{"formula": "SnTiO3", "sg": "P-1", "case": "Bi substituting for Sn, 1 in 6", "xc": "DD-RSH-CAM", "net spin magnetization integrated over the cell [μ_B]": 1, "largest single-site spin moment (m_max) [μ_B]": 0.894}
{"formula": "Ba4N4ClF", "sg": "C2", "xc": "vdW-DF-C09", "remark": "doubtful: it includes the strain energy of another functional's geometry", "heat of formation [eV atom⁻¹]": -1.78}
{"formula": "Y2ScAlN4", "sg": "C2/m", "xc": "DFT-HSE06", "computed largest gap near EF [eV]": 1.302, "computed gap between the highest occupied and lowest unoccupied levels [eV]": 1.302}
{"formula": "orthorhombic Cd1 Ge1 O4 Zn1", "sg": "Cmcm", "case": "neutral Zn vacancy, 28-atom host supercell", "xc": "r2SCAN0", "remark": "doubtful", "computed largest gap near EF [eV]": 2.623}
{"formula": "tetragonal In1 Rh5 Sc4(101) surface", "sg": "P4/mmm", "case": "12.6 Å slab", "xc": "DFT-r2SCAN", "workfunction [eV]": 3.39}
{"formula": "trigonal Ga1 Ge1 In1 Te3(11-20) surface", "sg": "P3m1", "case": "8.4 Å slab", "xc": "MS1", "computed band gap [eV]": 0.00}
{"formula": "triclinic S3 Sn2 Te1", "sg": "P1", "case": "neutral O interstitial defect, 24-atom host supercell", "xc": "HSEsol", "electronic DOS in a window of about ±0.4 eV centered on the Fermi energy [states/eV per atom]": 0.102}
{"formula": "thortveitite (Sc2Si2O7)", "sg": "C2/m", "case": "substitutional Cu on the Si site, 25% Cu substitution", "xc": "DFT-r2SCAN", "computed largest gap near EF [eV]": 3.275, "computed gap between the highest occupied and lowest unoccupied levels [eV]": 0.563}
{"formula": "trigonal Ba1 Mn1 P2 S8", "sg": "P-3", "xc": "PBEsol+DMFT", "largest screened d-shell local moment in the paramagnetic phase [μ_B]": 3.288, "largest instantaneous d-shell magnetic moment [μ_B]": 3.508}
{"formula": "tetragonal Ga4 Pd3 Pt1 Sr2", "sg": "P-4m2", "case": "neutral Pt on the Ga site (site 1 of 3), 30-atom host supercell", "xc": "DFT-HSE06", "electronic DOS in a window of about ±0.4 eV centered on the Fermi energy [states/eV per atom]": 0.395}
{"formula": "orthorhombic Co2 Cr1 Ge1", "sg": "Cmmm", "xc": "DFT-PBEsol", "magnetization M [Bohr magnetons per atom]": 1.00}
{"formula": "orthorhombic Rh1 Sn4", "sg": "Ccce", "xc": "DFT-r2SCAN", "a-axis lattice constant [Å]": 6.321, "unit cell dimension b [Å]": 11.75, "lattice parameter c [Å]": 6.274, "ρ [g/cm3]": 8.234, "average distance from each atom to its closest neighbor [Å]": 2.752, "shortest nearest-neighbor distance [Å]": 2.752}
{"formula": "tetragonal Au2 Cu1 In1", "sg": "I-4m2", "case": "substitutional Pb on the In site, substitution level 1/9", "xc": "DFT-r2SCAN", "substitution energy E_sub [eV]": 0.98}
{"formula": "cubic Ge1 Pt1 Sn1", "sg": "F-43m", "xc": "DFT-r2SCAN", "electronic DOS in a window of about ±0.2 eV centered on the Fermi energy [states/eV per atom]": 0.353, "⟨vF⟩ [10⁵ m/s]": 8.346}
{"formula": "orthorhombic Rh1 Ti3", "sg": "Cmcm", "case": "substitutional Ta on the Ti site (site 1 of 2), substitution level 1/24", "xc": "DFT-HSE06", "electronic DOS in a window of about ±0.4 eV centered on the Fermi energy [states/eV per atom]": 0.568}
{"formula": "HfV2SnS8", "sg": "Pm", "case": "sheet, 2 layers", "xc": "rVV10", "magnetization M [Bohr magnetons per atom]": 0.17}
{"formula": "trigonal C1 N3 Nb8", "sg": "P-3m1", "case": "neutral C on the N site (site 2 of 2), 48-atom host supercell", "xc": "r2SCAN+SOC", "electronic DOS in a window of about ±0.4 eV centered on the Fermi energy [states/eV per atom]": 0.412}
{"formula": "tetragonal Cl2 Cu1 F1 Rb1(100) surface", "sg": "I4/mcm", "case": "14.6 Å slab", "xc": "DFT-r2SCAN", "workfunction [eV]": 6.34}
{"formula": "orthorhombic In1 Sb2 Zr1", "sg": "Amm2", "case": "neutral Zr on the Sb site (5-fold site), 24-atom cell, μi = μi(pure element)", "xc": "PET-OMat-S (machine-learned potential)", "defect formation energy [eV]": 1.63}
{"formula": "Ag2 Al1 Cu3", "case": "film with its surfaces parallel to the (001) planes, about 13 Å thick, orientation given in the ordered crystal's axes, with cobalt in place of the outermost silver", "xc": "DFT-PBEsol", "magnetization M [Bohr magnetons per atom]": 0.23}
{"formula": "hexagonal Al2 C1", "sg": "P63/mmc", "case": "substitutional Pb on the Al site, substitution level 1/36", "xc": "vdW-DF3-opt2", "remark": "doubtful: it includes the strain energy of another functional's geometry", "substitution energy E_sub [eV]": 3.06}
{"formula": "monoclinic Cu2 Ge1 O3", "sg": "Cc", "xc": "vdW-DF2", "remark": "doubtful: it includes the strain energy of another functional's geometry", "heat of formation [eV atom⁻¹]": -1.05}
{"formula": "cubic Sb5 Se8(001) surface", "sg": "F-43m", "case": "17.5 Å slab", "xc": "r2SCAN+D4+SOC", "remark": "doubtful: the cells may differ in a second way, such as a distortion that only some of them made, so their differences needn't come from the stated change", "workfunction [eV]": 4.70}
{"formula": "CuSn2", "sg": "Pnma", "case": "(100) surface, 10.7 Å film", "xc": "SG4", "electronic DOS in a window of about ±0.2 eV centered on the Fermi energy [states/eV per atom]": 0.415}